Simulation summary

Crystal & Space group & Functional & C44 [GPa] & ν (Hill average) & Longitudinal wave velocity of the polycrystalline aggregate [km s⁻¹] & v$_{t}$ (polycrystal) [km s⁻¹] & θ$_{D}$ from elastic constants [K] \\
\hline
BaHfAs$_{2}$ & R-3m & PET-OMat-S (machine-learned potential) & 51.80 & 0.258 & 4.003 & 2.288 & 252.4 \\